Calculated properties

Ca-doped wurtzite Zn$_{0.67}$Mg$_{0.33}$O with Ca on 16.7% of cation sites, stress-free, one quasi-random Zn24Mg16Ca8O48 cell, single domain
functional: GGA-PBEsol
remark: not checked against measurements
e33 piezoelectric coefficient: 1.73 C/m²
e31 piezoelectric coefficient: -0.61 C/m²
e15 piezoelectric coefficient: -0.41 C/m²
effective thin-film piezoelectric coefficient e$_{31}$,f: -1.88 C/m²

polar orthorhombic Hf$_{0.5}$Zr$_{0.5}$O$_2$ whose cation sites are 12.5% Gd and 6.25% Si, with 3.12% of the O sites vacant to compensate, stress-free, one quasi-random Hf13Zr13Gd4Si2O62 cell, single domain, axis 1 the long one and 3 along the polarization as counted from fluorite
functional: r2SCAN+rVV10
remark: not checked against measurements; a more distorted form of the stress-free polar phase is lower
e33 piezoelectric coefficient: -1.10 C/m²
e31 piezoelectric coefficient: -0.91 C/m²
e32 piezoelectric coefficient: -1.00 C/m²
e15 piezoelectric coefficient: 0.01 C/m²
e24 piezoelectric coefficient: 0.60 C/m²

HfO$_2$ (polar orthorhombic, No. 29) doped with Si and Ce on 3.12% and 3.12% of the cation sites respectively, stress-free, one quasi-random Hf30SiCeO64 cell, single domain, axis 1 the long one and 3 along the polarization as counted from fluorite
functional: r²SCAN
remark: not checked against measurements
e33 piezoelectric coefficient: -1.46 C/m²
e31 piezoelectric coefficient: -2.19 C/m²
e32 piezoelectric coefficient: -1.45 C/m²
e15 piezoelectric coefficient: -0.42 C/m²
e24 piezoelectric coefficient: 0.93 C/m²

polar Pca2₁ HfO$_2$ containing Mg on 6.25% of cation sites together with compensating O-site vacancies on 3.12% of O sites, (001) film at -2% biaxial strain, one quasi-random Hf30Mg2O62 cell, single domain, axis 1 the long one and 3 along the polarization as counted from fluorite
functional: GGA-PBEsol
remark: not checked against measurements
e33 piezoelectric coefficient: -0.10 C/m²
e31 piezoelectric coefficient: 0.26 C/m²
e32 piezoelectric coefficient: -1.13 C/m²
e15 piezoelectric coefficient: 0.32 C/m²
e24 piezoelectric coefficient: 1.01 C/m²

polar Pca2₁ ZrO$_2$ with cation-site Al and anion-site H fractions of 6.25% and 3.12% respectively, stress-free, one quasi-random Zr30Al2O62H2 cell, single domain, axis 1 the long one and 3 along the polarization as counted from fluorite
functional: GGA-PBEsol
remark: not checked against measurements
e33 piezoelectric coefficient: -1.93 C/m²
e31 piezoelectric coefficient: -1.64 C/m²
e32 piezoelectric coefficient: -1.87 C/m²
e15 piezoelectric coefficient: -0.26 C/m²
e24 piezoelectric coefficient: 0.80 C/m²

polar orthorhombic (Pca21) HfO2 with Sr on 6.25% of the cation sites and W on 6.25% of the cation sites, stress-free, one quasi-random Hf28Sr2W2O64 cell, single domain, axis 1 the long one and 3 along the polarization as counted from fluorite
functional: DFT-LDA
remark: not checked against measurements
e33 piezoelectric coefficient: -1.59 C/m²
e31 piezoelectric coefficient: -1.55 C/m²
e32 piezoelectric coefficient: -1.35 C/m²
e15 piezoelectric coefficient: -0.15 C/m²
e24 piezoelectric coefficient: 0.74 C/m²

polar orthorhombic (Pca21) HfO2 with Mg on 6.25% of the cation sites and Mo on 6.25% of the cation sites, stress-free, one quasi-random Hf28Mg2Mo2O64 cell, single domain, axis 1 the long one and 3 along the polarization as counted from fluorite
functional: r2SCAN+rVV10
remark: not checked against measurements
e33 piezoelectric coefficient: -1.53 C/m²
e31 piezoelectric coefficient: -2.27 C/m²
e32 piezoelectric coefficient: -1.60 C/m²
e15 piezoelectric coefficient: -0.34 C/m²
e24 piezoelectric coefficient: 0.68 C/m²

w-GaN with 2.08% P on the anion sublattice, stress-free, Ga48PN47 cell, single domain
functional: DFT-LDA
remark: not checked against measurements
e33 piezoelectric coefficient: 0.77 C/m²
e31 piezoelectric coefficient: -0.44 C/m²
e15 piezoelectric coefficient: -0.31 C/m²
effective thin-film piezoelectric coefficient e$_{31}$,f: -0.63 C/m²

polar orthorhombic (Pca21) ZrO2 with Sr on 3.12% of the cation sites, compensating vacancies on 1.56% of the O sites and uncompensated vacancies on 3.12% of the O sites, stress-free, one quasi-random Zr31SrO61 cell, single domain, axis 1 the long one and 3 along the polarization as counted from fluorite
functional: HSE
remark: not checked against measurements
e33 piezoelectric coefficient: -1.44 C/m²
e31 piezoelectric coefficient: -1.42 C/m²
e32 piezoelectric coefficient: -1.56 C/m²
e15 piezoelectric coefficient: -0.23 C/m²
e24 piezoelectric coefficient: 0.58 C/m²

polar orthorhombic (Pca21) HfO2 with Sr on 3.12% of the cation sites and Ta on 6.25% of the cation sites, stress-free, one quasi-random Hf29Ta2SrO64 cell, single domain, axis 1 the long one and 3 along the polarization as counted from fluorite
functional: r2SCAN+rVV10
remark: not checked against measurements
e33 piezoelectric coefficient: -1.41 C/m²
e31 piezoelectric coefficient: -1.70 C/m²
e32 piezoelectric coefficient: -1.46 C/m²
e15 piezoelectric coefficient: -0.22 C/m²
e24 piezoelectric coefficient: 0.69 C/m²

Mg/Hf co-substituted wurtzite GaN with cation-site fractions of 16.7% Mg and 16.7% Hf, (0001) film at 0% biaxial strain, one quasi-random Ga32Mg8Hf8N48 cell, single domain
functional: GGA-PBEsol
remark: not checked against measurements
e33 piezoelectric coefficient: 1.60 C/m²
e31 piezoelectric coefficient: -0.50 C/m²
e15 piezoelectric coefficient: -0.27 C/m²
effective thin-film piezoelectric coefficient e$_{31}$,f: -1.23 C/m²

polar orthorhombic (Pca21) ZrO2 with Al on 12.5% of the cation sites and compensating vacancies on 3.12% of the O sites, with the dopants filling adjacent cation planes in turn, normal to the polar phase's c axis, stress-free, Zr28Al4O62 cell, single domain, axis 1 the long one and 3 along the polarization as counted from fluorite
functional: HSE
remark: not checked against measurements; the polar phase is strongly distorted
e33 piezoelectric coefficient: -1.11 C/m²
e31 piezoelectric coefficient: -2.15 C/m²
e32 piezoelectric coefficient: -1.67 C/m²
e15 piezoelectric coefficient: -0.18 C/m²
e24 piezoelectric coefficient: 0.85 C/m²

polar Pca2₁ ZrO$_2$ containing Ca on 6.25% of cation sites together with compensating O-site vacancies on 3.12% of O sites, (001) film at 0% biaxial strain, one quasi-random Zr30Ca2O62 cell, single domain, axis 1 the long one and 3 along the polarization as counted from fluorite
functional: r2SCAN+rVV10
remark: not checked against measurements; the polar phase is strongly distorted
e33 piezoelectric coefficient: 0.19 C/m²
e31 piezoelectric coefficient: 0.83 C/m²
e32 piezoelectric coefficient: -0.96 C/m²
e15 piezoelectric coefficient: 0.16 C/m²
e24 piezoelectric coefficient: 0.80 C/m²

Sr-doped, O-deficient Pca2_1 HfO$_2$ with Sr on 3.12% of cation sites and O vacancies on 1.56% (charge-compensating) plus 3.12% (uncompensated) of the O sites, stress-free, one quasi-random Hf31SrO61 cell, single domain, axis 1 the long one and 3 along the polarization as counted from fluorite
functional: r2SCAN+rVV10
remark: not checked against measurements
e33 piezoelectric coefficient: -1.54 C/m²
e31 piezoelectric coefficient: -1.33 C/m²
e32 piezoelectric coefficient: -1.41 C/m²
e15 piezoelectric coefficient: -0.21 C/m²
e24 piezoelectric coefficient: 0.54 C/m²

wurtzite ZnS with Cd on 50% of the cation sites, stress-free, one quasi-random Zn24Cd24S48 cell, single domain
functional: DFT-LDA
remark: not checked against measurements
e33 piezoelectric coefficient: 0.34 C/m²
e31 piezoelectric coefficient: -0.22 C/m²
e15 piezoelectric coefficient: -0.16 C/m²
effective thin-film piezoelectric coefficient e$_{31}$,f: -0.36 C/m²

HfO$_2$ (polar orthorhombic, No. 29) doped with Sr and Ta on 6.25% and 12.5% of the cation sites respectively, stress-free, one quasi-random Hf26Ta4Sr2O64 cell, single domain, axis 1 the long one and 3 along the polarization as counted from fluorite
functional: DFT-LDA
remark: not checked against measurements
e33 piezoelectric coefficient: -1.15 C/m²
e31 piezoelectric coefficient: -1.50 C/m²
e32 piezoelectric coefficient: -1.48 C/m²
e15 piezoelectric coefficient: -0.06 C/m²
e24 piezoelectric coefficient: 0.87 C/m²

Hf$_{0.5}$Zr$_{0.5}$O$_2$ (polar orthorhombic, No. 29) doped with Ba and Nb on 6.25% and 12.5% of the cation sites respectively, stress-free, one quasi-random Hf13Zr13Nb4Ba2O64 cell, single domain, axis 1 the long one and 3 along the polarization as counted from fluorite
functional: HSE
remark: not checked against measurements
e33 piezoelectric coefficient: -2.07 C/m²
e31 piezoelectric coefficient: -3.66 C/m²
e32 piezoelectric coefficient: -2.69 C/m²
e15 piezoelectric coefficient: -0.51 C/m²
e24 piezoelectric coefficient: 0.38 C/m²

Na/Y co-substituted wurtzite ZnO with cation-site fractions of 16.7% Na and 16.7% Y, stress-free, one quasi-random Zn32Na8Y8O48 cell, single domain
functional: HSE
remark: not checked against measurements; functionals disagree widely
e33 piezoelectric coefficient: 2.28 C/m²

HfO$_2$ (polar orthorhombic, No. 29) doped with Sc and P on 3.12% and 3.12% of the cation sites respectively, stress-free, one quasi-random Hf30ScPO64 cell, single domain, axis 1 the long one and 3 along the polarization as counted from fluorite
functional: r²SCAN
remark: not checked against measurements
e33 piezoelectric coefficient: -1.19 C/m²
e31 piezoelectric coefficient: -2.07 C/m²
e32 piezoelectric coefficient: -1.55 C/m²
e15 piezoelectric coefficient: -0.30 C/m²
e24 piezoelectric coefficient: 0.59 C/m²

polar Pca2₁ Hf$_{0.75}$Zr$_{0.25}$O$_2$ containing Gd on 6.25% of cation sites together with compensating O-site vacancies on 1.56% of O sites, stress-free, one quasi-random Hf23Zr7Gd2O63 cell, single domain, axis 1 the long one and 3 along the polarization as counted from fluorite
functional: r2SCAN+rVV10
remark: not checked against measurements
e33 piezoelectric coefficient: -1.46 C/m²
e31 piezoelectric coefficient: -1.37 C/m²
e32 piezoelectric coefficient: -1.53 C/m²
e15 piezoelectric coefficient: -0.19 C/m²
e24 piezoelectric coefficient: 0.63 C/m²

Mg/Sn co-substituted wurtzite GaN with cation-site fractions of 12.5% Mg and 12.5% Sn, stress-free, one quasi-random Ga36Mg6Sn6N48 cell, single domain
functional: HSE
remark: not checked against measurements
e33 piezoelectric coefficient: 1.00 C/m²
e31 piezoelectric coefficient: -0.47 C/m²
e15 piezoelectric coefficient: -0.32 C/m²
effective thin-film piezoelectric coefficient e$_{31}$,f: -0.76 C/m²

Cd-doped wurtzite ZnS with Cd on 4.17% of cation sites, stress-free, one quasi-random Zn46Cd2S48 cell, single domain
functional: HSE
remark: not checked against measurements
e33 piezoelectric coefficient: 0.17 C/m²
e31 piezoelectric coefficient: -0.14 C/m²
e15 piezoelectric coefficient: -0.10 C/m²
effective thin-film piezoelectric coefficient e$_{31}$,f: -0.19 C/m²